hydroxylated α-Al2O3(1-102), with 4.1 terminal OH and 4.1 bridging OH per nm², reaction O-H* + HfCl4 → O-HfCl3* + HCl (first ligand exchange), 1.22 nm² cell | HSE06-D3(BJ)//r2SCAN+rVV10 (remark: r2SCAN+rVV10 missed its lab check on barriers) | ΔE‡ (from an intermediate): 1.76 eV | energy of the transition state above the separated reactants: -2.34 eV | Eb,rev from an intermediate state: 1.80 eV | effective energy barrier including the desorption step (largest climb from any state to any later state): 1.93 eV
amorphous SiO2 with 4.1 OH groups per square nanometer, reaction O-H* + SiMe3(NC4H8) → O-SiMe2(NC4H8)* + CH4 (first ligand exchange), 1.45 nm² cell | rev-vdW-DF2//r2SCAN+rVV10 (remark: r2SCAN+rVV10 missed its lab check on barriers; a barrierless path may exist; one patch of a glass that a learned potential made; the reference surface relaxed to a lower form) | activation barrier relative to the adsorbed state: 1.53 eV | energy of the transition state above the separated reactants: 0.42 eV | reverse barrier from the adsorbed products: 2.22 eV